Calculated properties

Compound & Symmetry & experiment & Functional & E_f [eV atom⁻¹] \\
\hline
CdAu2SnSe3S & Cm & - & r2SCAN+rVV10 & -0.25 \\
Mn3CoB4 & No. 6 & - & DFT (r2SCAN) & -0.39 \\
Ga2SiS & No. 122 & - & DFT (r2SCAN) & -0.34 \\
SrTe3O8 & No. 84 & - & DFT (r2SCAN) & -1.53 \\
B2CS & P-4m2 & - & r2SCAN+rVV10 & -0.21 \\
Cu16In7Al8BSe16S16 & No. 1 & - & r2SCANh & -0.75 \\
InMo3Se3 & No. 176 & - & DFT (r2SCAN) & -0.52 \\
AgBi & No. 51 & - & r2SCAN+rVV10 & 0.10 \\
Mg6HfO8 & No. 225 & - & DFT (r2SCAN) & -3.02 \\
Al2ZrO5 & No. 63 & - & DFT (r2SCAN) & -3.36 \\
2H-GaAs & - & GaAs (F-43m): formation enthalpy = -71 kJ/mol (298 K) & HSE06+D3 & -0.41 \\
ordered Mg0.2Zn0.8S & No. 82 & - & DFT (r2SCAN) & -1.11 \\
Pd8Zn2P & No. 12 & - & DFT (r2SCAN) & -0.41 \\
half-Heusler LiMgSb & - & - & DFT (r2SCAN) & -0.70 \\
Bi2Te3 & No. 12 & Bi2Te3 (R-3m): formation enthalpy = -77.38 kJ/mol (273 K, metal solution calorimetry) & r2SCAN+rVV10 & -0.20 \\
CaMg7Zn8Si16As32 & No. 82 & - & r2SCANh & -0.36 \\